Simulation summary

Q: What does DFT (PBEsol) give for beryllium aluminum chromium selenide (BeAlCrSe4) in Imma?
A: The shear modulus is 46 GPa and the Young's modulus is 116 GPa.

Q: What does DFT (PBEsol) give for scandium zinc aluminum germanide (Sc3Zn2Al6Ge) in Pmmm?
A: The shear modulus is 68 GPa and the Young's modulus is 163 GPa.

Task: estimate the r²SCAN+rVV10 result for Cs2ScRe(CN)6 in Fm-3m.
Answer: shear modulus 19 GPa and Young's modulus 52 GPa

Q: What does r²SCAN+rVV10 give for InSb2Se4Cl in C2/m?
A: The shear modulus is 16 GPa and the Young's modulus is 41 GPa.